Formula; Space group; Method; Result
trigonal As3 Mn1 S6 Tl1; P31c, trigonal; r2SCAN meta-GGA; "average Tl Bader charge 0.68 e; average Mn Bader charge 1.27 e; average As Bader charge 0.86 e; average S Bader charge -0.75 e"
quadruple perovskite YCu3Mn4O12; -; r2SCAN+U; "average Y Bader charge 2.25 e; average Cu Bader charge 1.21 e; average Mn Bader charge 1.97 e; average O Bader charge -1.15 e"
cubic Au1 Ga1 Zr6; Pm-3, cubic; r2SCAN meta-GGA; "average Zr Bader charge 0.66 e; average Au Bader charge -2.36 e; average Ga Bader charge -1.63 e"
orthorhombic Pd5 Se1; Cmmm, orthorhombic; r2SCAN meta-GGA; "average Pd Bader charge 0.01 e; average Se Bader charge -0.06 e"
triclinic Bi1 Cr1 Ge1 O5; P-1, triclinic; r2SCAN+U; "average Bi Bader charge 2.00 e; average Cr Bader charge 1.92 e; average Ge Bader charge 2.44 e; average O Bader charge -1.27 e"
monoclinic Ge6 Pd4 Y3; P2_1/m, monoclinic; r2SCAN meta-GGA; "average Y Bader charge 1.75 e; average Pd Bader charge -0.94 e; average Ge Bader charge -0.25 e"
AgMoAsO6; P-31c; r2SCAN meta-GGA; "average Ag Bader charge 0.86 e; average Mo Bader charge 2.82 e; average As Bader charge 2.86 e; average O Bader charge -1.09 e"
monoclinic Ag2 F12 Sr5; C2/m, monoclinic; r2SCAN meta-GGA; "average Ag Bader charge 0.73 e; average Sr Bader charge 1.72 e; average F Bader charge -0.84 e"
BaCaAg4In2; R-3m; r2SCAN meta-GGA; "average Ba Bader charge 1.27 e; average Ca Bader charge 1.41 e; average Ag Bader charge -0.63 e; average In Bader charge -0.07 e"
monoclinic C5H9N3O; P2_1/c, monoclinic; r2SCAN+rVV10; "average C Bader charge 0.45 e; average H Bader charge 0.21 e; average O Bader charge -1.21 e; average N Bader charge -0.97 e"
C2H12Cl4N4O2OsS2; P-4; r2SCAN+rVV10; "average Os Bader charge 1.30 e; average C Bader charge 1.16 e; average O Bader charge -1.24 e; average N Bader charge -1.31 e; average H Bader charge 0.54 e; average S Bader charge -0.03 e"
Sb2(SO4)3; P21/c; r2SCAN meta-GGA; "average Sb Bader charge 2.20 e; average S Bader charge 4.07 e; average O Bader charge -1.38 e"
tetragonal Ga2 Sc1; I4_1/amd, tetragonal; r2SCAN meta-GGA; "average Sc Bader charge 1.40 e; average Ga Bader charge -0.70 e"
monoclinic Se1 Ti1; P2_1/m, monoclinic; r2SCAN+rVV10; "average Ti Bader charge 1.17 e; average Se Bader charge -1.17 e"
monoclinic Cu1 Sn1 Te2; P2/m, monoclinic; r2SCAN+rVV10; "average Cu Bader charge 0.22 e; average Sn Bader charge 0.78 e; average Te Bader charge -0.50 e"
rhombohedral Mg9 Sn5; R-3, rhombohedral; r2SCAN meta-GGA; "average Mg Bader charge 1.49 e; average Sn Bader charge -2.68 e"
orthorhombic Pd2 Si3 Y3; Cmcm, orthorhombic; r2SCAN meta-GGA; "average Y Bader charge 1.69 e; average Pd Bader charge -1.19 e; average Si Bader charge -0.89 e"
tetragonal Ag5 Sn1 Zn4; P4/mmm, tetragonal; r2SCAN meta-GGA; "average Ag Bader charge -0.25 e; average Zn Bader charge 0.30 e; average Sn Bader charge 0.06 e"
AcZnPa2N5; I4/mcm; r2SCAN meta-GGA; "average Zn Bader charge 1.00 e; average Ac Bader charge 2.09 e; average Pa Bader charge 2.50 e; average N Bader charge -1.62 e"
tetragonal As1 Ni3; I-4, tetragonal; r2SCAN meta-GGA; "average Ni Bader charge 0.09 e; average As Bader charge -0.26 e"
monoclinic As1 Na1 O5 Pb1; C2/c, monoclinic; r2SCAN meta-GGA; "average Na Bader charge 0.90 e; average Pb Bader charge 2.24 e; average As Bader charge 2.82 e; average O Bader charge -1.19 e"
monoclinic Mg11 Ni1 Sr1; C2/m, monoclinic; r2SCAN meta-GGA; "average Sr Bader charge 1.25 e; average Ni Bader charge -5.72 e"
orthorhombic As5 Ba2 Pd3; Ibam, orthorhombic; r2SCAN meta-GGA; "average Ba Bader charge 1.31 e; average Pd Bader charge -0.30 e; average As Bader charge -0.34 e"
triclinic C17H11Cl2CuN3; P-1, triclinic; r2SCAN+rVV10; "average Cu Bader charge 1.09 e; average C Bader charge 0.18 e; average N Bader charge -1.31 e; average H Bader charge 0.11 e; average Cl Bader charge -0.70 e"